## CsRbMg2Sb2 (space group P4mm)
r2SCAN meta-GGA results
heat of formation: -0.73 eV per atom

## HfAg2 (space group P4/nmm)
optB88-vdW results
heat of formation: -0.07 eV per atom

## Sn2Nb2O7 (tin niobium oxide) (space group C2/m, #12)
r2SCAN meta-GGA results
heat of formation: -2.27 eV per atom

## IrTaO4 (space group I41md)
OFR2 results
remark: doubtful: it includes the strain energy of another functional's geometry
heat of formation: -1.94 eV per atom

## Ag2AlGaS3Te (space group P1, #1)
HSE06 hybrid DFT results
heat of formation: -0.66 eV per atom

## Al4Se3S2 (space group C2/m, #12)
r2SCAN meta-GGA results
heat of formation: -0.82 eV per atom

## Ba3MgO4 (space group R-3c)
DFT-LDA results
remark: doubtful: it includes the strain energy of another functional's geometry
heat of formation: -2.71 eV per atom

## Ga3Al3Sb4As2 (space group P3m1)
WC results
heat of formation: -0.19 eV per atom

## AuInTe4 (space group C2/m)
r2SCAN meta-GGA results
heat of formation: -0.16 eV per atom

## Co-Pt-Sn compound CoPt2Sn (space group P4/mmm, #123)
DFT (PBEsol) results
remark: not the ground state
heat of formation: -0.25 eV per atom

## Ta-Mo-Co compound TaMoCo6 (space group P-6m2, #187)
AM05 results
remark: doubtful: it includes the strain energy of another functional's geometry
heat of formation: -0.16 eV per atom

## WTiSi2C4 (space group P3m1, #156)
SG4 results
heat of formation: 0.07 eV per atom

## Hf-Pt compound HfPt7 (space group Fm-3m, #225)
DFT-LDA results
heat of formation: -0.54 eV per atom

## Mo4TeSSe6 (space group Cm, #8)
MACE-MPA-0+D3(BJ) (machine-learned potential) results
heat of formation: -0.67 eV per atom

## BaCdW2O8 (barium cadmium tungsten oxide) (space group I-4m2, #119)
DFT-LDA results
remark: doubtful: it includes the strain energy of another functional's geometry
heat of formation: -2.39 eV per atom

## BaAgAsO4 (space group Cmcm, #63)
N12 results
heat of formation: -1.61 eV per atom